{"formula": "PdF2-type nickel fluoride", "xc": "r²SCAN+U", "energy above hull (E_hull) [meV per atom]": 41, "ρ [g/cm^3]": 5.28, "experimental value": "NiF2 (P42/mnm): density = 4.814 g/cm³ (298 K, X-ray lattice constants)"}
{"formula": "Ti6CoTe2", "sg": "No. 189", "xc": "r²SCAN", "remark": "metallic, and in good metals electrons carry most of the heat", "Pugh's ratio B/G": 1.87, "longitudinal sound velocity vL [km/s]": 5.88, "transverse sound velocity [km/s]": 3.28, "average sound velocity [km/s]": 3.66, "θD [K]": 421, "amorphous limit of the lattice thermal conductivity [W/(m K)]": 1.0}